Cu4InSn (F-43m)
functional: PET-MAD-S 1.6 (machine-learned potential)
remark: without LO-TO splitting
top zone-centre optical mode: 270 1/cm

Au2MnGeS4 (I-4), on the lattice of Ag2MnGeS4
functional: PET-OMat-S (machine-learned potential)
maximum phonon frequency at Γ (simulation cell): 342.3 1/cm

D022 Ni<sub>3</sub>V, uniaxially strained by +1.6% along [001]
functional: r2SCAN meta-GGA
mean ε<sub>trans</sub>: -0.549 %

CuRhScSi<sub>2</sub> (No. 119)
functional: PET-OMat-S (machine-learned potential)
modulus of rigidity (Hill average): 50.20 GPa
Young's modulus (Voigt–Reuss–Hill average): 134.2 GPa
elastic tensor component C<sub>11</sub>: 165.6 GPa
elastic tensor component C<sub>12</sub>: 103.9 GPa
elastic tensor component C<sub>13</sub>: 123.4 GPa
elastic tensor component C<sub>33</sub>: 235.9 GPa

W<sub>2</sub>Ti<sub>2</sub>CN (No. 119)
functional: TM
density of states within about 0.2 eV of the Fermi energy: 0.719 states/eV per atom

KPtF<sub>6</sub> (potassium hexafluoroplatinate(V)) (No. 148)
functional: optB88-vdW
calculated bandgap energy: 0.0 eV

B4N2PAs (P3m1)
functional: GFN1-xTB (tight binding)
remark: without LO-TO splitting
top zone-centre optical mode: 966 1/cm

InAl<sub>3</sub>As<sub>4</sub> (No. 215), under an applied pressure of 3 GPa
functional: r2SCAN meta-GGA
cell volume per atom: 23 Å³/atom